Computed values

TASK gives the (001) face of ScCr₂Te₄ in C2/m, No. 12 (thickness t = 12.2 Å) a net spin moment of 1.01 μB/atom.

BEEF-vdW predicts that the (100) face of Fe₂TlS₂ in I4/mmm, No. 139 (thickness t = 5.4 Å) (remark: doubtful) has a net spin moment of 0.38 μB/atom.

DFT (LDA) gives the (100) face of Co₇Cu in Imm2, No. 44 (thickness t = 3.7 Å) a net spin moment of 1.58 μB/atom.

DFT-PBEsol gives the (001) face of EuGa in C2/m, No. 12 (thickness t = 5.2 Å) a net spin moment of 3.55 μB/atom.

DFT-r2SCAN gives PdCoNiRhO6 in R3 a net spin moment of 0.20 μB/atom.

DFT-HSE06 gives the (110) surface of Fe3Ge in Fm-3m (4.0 Å film) a net spin moment of 2.30 μB/atom.

DFT-r2SCAN gives Sc₃CoCu₂ in Cmmm, No. 65 a net spin moment of 0.04 μB/atom.

DFT-HSE06 predicts that the (100) face of Mn₂Ga₃ in P4/m, No. 83 (thickness t = 9.0 Å) has a net spin moment of 1.54 μB/atom.

r²SCAN+rVV10 predicts that the (112̄0) face of Ru₂CoNi₂Al₃ in R3m, No. 160 (thickness t = 4.1 Å) has a net spin moment of 0.48 μB/atom.

DFT-r2SCAN gives the (112̄0) face of potassium chromium disulfide (KCrS₂) in P3̄m1, No. 164 (thickness t = 3.6 Å) a net spin moment of 0.75 μB/atom.

HSE12 predicts that the (10-10) surface of TiCu2 in P63/mmc (4.2 Å film) has a net spin moment of 0.43 μB/atom.

DFT-HSE06 gives BaYb₂NiO₅ in Immm, No. 71 a net spin moment of 0.44 μB/atom.

DFT-r2SCAN predicts that a (100) slab of Mn₂ZrGe₂ (thickness ≈ 8 Å, indices referred to the ordered cell, Ti substituted for the outermost Mn) (remark: doubtful) has a net spin moment of 0.32 μB/atom.

DFT-HSE06 predicts that the (010) face of Ag₃MnF₇ in Cm, No. 8 (thickness t = 7.1 Å) has a net spin moment of 0.27 μB/atom.

r²SCAN+SOC predicts that the (112̄0) face of CrIr in P6̄m2, No. 187 (thickness t = 4.0 Å) has a net spin moment of 2.04 μB/atom.

DFT-PBEsol predicts that the (112̄0) face of Mn₂ZnC in R3m, No. 160 (thickness t = 4.2 Å) has a net spin moment of 1.04 μB/atom.